Simulation summary

When Li at the Ga position complexed with Mn at the Ga position (LiGa–MnGa) in hexagonal gallium mononitride (charge 0, spin 1, about Cs symmetry, nucleus: Ga with 4 N at 1.93 to 2.01 Å, 3.2 Å from the atom with the most spin, mean of 2 alike) is calculated with DD-PBE0 on HSE06 geometries, the e²qQ/h for ⁶⁹Ga is 19.9 MHz and the atomic spin population (Voronoi partitioning) is 0.009 electrons.